First-principles data

Q: What does HSE06 on r²SCAN geometries give for a recoiling W atom in WS2 (2H structure, 6-fold S coordination, 150 atoms per simulation cell, 0 K, r2SCAN+rVV10 lattice, initial velocity ≈3° from [0001] and 48° from one of the atom's outgoing bond vectors, along a line missing the S 4.7 Å ahead by 0.2 Å, single 15.7 eV recoil event) (remark: not checked against measurements; run without spin, though a magnetic state lies lower)?
A: The stored energy E_stored of the displacement damage after structural relaxation is 9.12 eV.

Q: What does PBEsol on r²SCAN geometries give for a recoiling Mo atom in MoS2 (2H, PKA with 6 S neighbours, 150 atoms, T = 0 K, r2SCAN+rVV10 lattice, ≈3° from the reverse of one bond vector, 42° from the closest bond vector, θ_c = 47°, passing 1.3 Å from the S atom 3.8 Å ahead, one run with E_PKA = 27.1 eV) (remark: not checked against measurements)?
A: The stored energy E_stored of the displacement damage after structural relaxation is 8.48 eV.

Task: estimate the PBEsol on r²SCAN geometries result for a recoiling Si atom in Si2N2O (sinoite structure, axes c < b < a, bonded to 3 N and 1 O, 200-atom cell at 0 K, kicked along [-0.25 0.69 1], 46° from pointing at a bonded neighbour, on a line that passes 0.5 Å from the O atom 3.3 Å ahead, one trajectory after a recoil of 46.9 eV) (remark: not checked against measurements).
Answer: stored energy E_stored of the displacement damage after structural relaxation 7.47 eV

Task: estimate the RPBE on r²SCAN geometries result for a recoiling N atom in GaN (P63mc) (B4 (wurtzite) structure, knock-on atom with 4 bonds to Ga, 192-atom box at 0 K, impulse tilted about 3° from one bond and directed towards its other end, 3° from aiming at a first neighbour, at 71° to the c axis, Ga atom at forward distance 1.9 Å and lateral offset 0.1 Å, one simulation with 29.7 eV initial kinetic energy) (remark: not checked against measurements).
Answer: stored energy E_stored of the displacement damage after structural relaxation 7.72 eV